{"formula": "Rh3Zn4 intermetallic", "sg": "R-3, rhombohedral", "case": "(14-50) surface plane", "xc": "r2SCAN", "surface energy [J/m²]": 1.77}